r2SCAN+rVV10 gives Ce3Rb3Te8Ti (#166) a Vzz(Rb) of -3.63 ×10²¹ V/m², a quadrupole asymmetry parameter for rubidium of 0.05, an abs(CQ) for Rb of 11.7 MHz, a highest ν_NQR(Rb) of 5.86 MHz, a Vzz(Ti) of -0.42 ×10²¹ V/m² and a quadrupole asymmetry parameter for titanium of 0.01.
r2SCAN shifted to the HSE06 gap gives SrTi2F10 (C2/c) a direct optical absorption onset E_onset at 1 μm⁻¹ of 6.24 eV, a calculated onset energy in excess of the band gap Eg of 0.13 eV, a direct optical absorption onset E_onset at 10 μm⁻¹ of 6.64 eV, an absorption coefficient at 589 nm from direct transitions of 0.00 per μm and an ideal solar conversion efficiency of a 0.5 micron thick PV cell without phonon-assisted absorption of 0.0 %.
r2SCAN shifted to the HSE06 gap predicts that delafossite CuGaO2 has a n⊥c (λ = 589 nm) of 2.29 and a refractive index nc at 589 nm of 2.02.
r2SCAN gives Ga4Mg2Nb (#139) an atomic volume of 18.4 Å3/atom.